Boltzmann equation in r2SCAN+U predicts that Li4Fe(As3O9)2·4H2O in P-1 (remark: without scattering by spins) has a ratio of the lattice thermal conductivity in r2SCAN+U at 300 K in the best direction to that in the worst of 1.3, a lattice thermal conductivity in r2SCAN+U at 300 K in the worst direction of 1.10 W/(m K) and a mean lattice thermal conductivity at 300 K by the Boltzmann equation in r2SCAN+U of 1.26 W/(m K).

the bands' velocities (r2SCAN, with PBEsol's spin-orbit correction) predicts that rock salt HfC has a plasma energy in r2SCAN, with any correction for spin-orbit coupling of 3.38 eV.

DFT-r2SCAN predicts that the (001) surface of Sr4Zn in #139 has a work function of 2.86 eV.

DFT-r2SCAN predicts that SrMg2Au4 in #139 has a shear modulus of 29 GPa and a Young's modulus of 77 GPa.

DFT-r2SCAN predicts that the (001) surface of Cd2(SO4)(OH)2 in #15 has an ionization potential of 7.09 eV.

r2SCAN+rVV10 predicts that Sc4Bi3Se in #166 has a volume of 25.1 Å³ per atom.

DFT-r2SCAN gives Sn3O4 in #135 a bulk modulus of 65 GPa.

DFT-HSE06 gives Ga2SiO5 in #58 a calculated least direct gap of 5.40 eV.

HSE06+D3 predicts that Al2Se3 in #166 has a calculated least direct gap of 1.80 eV, a density of 4.76 g/cm³ and an energy above competing phases of 52 meV/atom. Experimentally, Al2Se3 (wurtzite, P63mc) has a band gap of 3.1 eV (298 K). Experimentally, Al2Se3 (α) has a density of 3.91 g/cm³.

r2SCAN with the coupling to phonons predicts that V2GaC in P63/mmc has a Sommerfeld coefficient γ in r2SCAN, with any correction for spin-orbit coupling of 7.43 mJ/(mol K²).

r2SCAN+rVV10 predicts that Be4Te3Se in I-42m has a shear modulus of 46 GPa and a Young's modulus of 112 GPa.

r2SCANh gives β-PtO2 a net moment of 0.00 μB per atom.

DFT-PBEsol gives NiPd2Te2 in Ibam a density of 9.74 g/cm³, an energy above competing phases of -13 meV/atom and a states at Fermi level of 0.52 per eV per atom.

DFT-r2SCAN predicts that Ni6GeSb in P-6m2 has a density of 9.60 g/cm³, an energy above competing phases of 57 meV/atom, a cohesive energy of 4.42 eV/atom and a states at Fermi level of 0.51 per eV per atom.

DFT-r2SCAN gives Ca3SbN in Pm-3m a calculated band gap of 0.74 eV.

DFT-r2SCAN gives MgPd in P4/mmm an energy of formation of -0.72 eV per atom.

Boltzmann equation in the hybrid HSE06 gives HP-clinoenstatite MgSiO3 (temperature: 300) a mean lattice thermal conductivity at 300 K by the Boltzmann equation in HSE06 of 10.53 W/(m K), a lattice thermal conductivity in its worst direction at 300 K by the Boltzmann equation in HSE06 of 7.49 W/(m K), a ratio of the best direction's lattice thermal conductivity to the worst's at 300 K by the Boltzmann equation in HSE06 of 2.19, a mean width of the phonons, as a share of their frequency, at 300 K by the Boltzmann equation in HSE06 of 1.18 % and a share of the lattice thermal conductivity that is tunnelling between modes at 300 K by the Boltzmann equation in HSE06 of 5.69 %. Experiment gives MgSiO3 (enstatite, Pbca) a thermal conductivity of 4.34 W/(m K) (293 K).

DFT-r2SCAN gives ScAlO3 in #185 a net moment of 0.00 μB per atom.

DFT-r2SCAN predicts that Mg16ZnAl12 in #217 has an energy of formation of 0.01 eV per atom.

DFT-HSE06 gives NbV3O8 in #8 a volume of 12.1 Å³ per atom.

r2SCAN+rVV10 gives YCuIn in #189 a width of the hyperbolic range of photon energy of 0.00 eV, a chroma C* of 5, a lightness L* of 77, a redness a* of -1, a yellowness b* of 4 and a least plasma energy over polarisations of 2.44 eV.

DFT-HSE06 predicts that Sc2Zr5O13 in P1 has a calculated least direct gap of 5.54 eV and a calculated band gap with spin-orbit coupling of 5.51 eV.

DFT-r2SCAN predicts that type-I clathrate Ba4Si23 has a density of 3.58 g/cm³, an energy above competing phases of 71 meV/atom, a cohesive energy of 4.41 eV/atom and a states at Fermi level of 0.58 per eV per atom.

DFT-r2SCAN predicts that the (100) surface of NbPd7 in C2/m has a surface energy of 1.64 J/m².

DFT-r2SCAN gives Ga2GeO5 in #58 a shear modulus of 63 GPa and a Young's modulus of 163 GPa.

r2SCAN+rVV10, quasi-harmonic to first order predicts that Pr4Bi3 in #220 has a thermal pressure coefficient at 300 K by r2SCAN of 1.93 MPa/K, a mean Grüneisen parameter at 300 K by r2SCAN with dispersion forces of 1.51 and a mean linear thermal expansion at 300 K by r2SCAN with dispersion forces of 11.5 10⁻⁶/K.

r2SCAN+rVV10 predicts that CsAlS2 in #15 has a net moment of 0.00 μB per atom.

r2SCAN+U predicts that orthorhombic CrVO4 has an energy of formation of -2.37 eV per atom.

HSE06, on the structure from r2SCAN+U, of the electrons alone, at long wavelengths gives BiMg2FeO6 in #146 a refractive index in HSE06 of 2.077 and a birefringence in HSE06 of 0.200.

DFT-r2SCAN gives the (310) surface of Zr2NbSi2 in #127 a surface energy of 2.41 J/m².

r2SCAN+rVV10 predicts that rock salt BaS has a shear modulus of 27 GPa and a Young's modulus of 67 GPa.

DFT-HSE06 gives Sc3MoN4 in #13 a calculated band gap of 1.28 eV.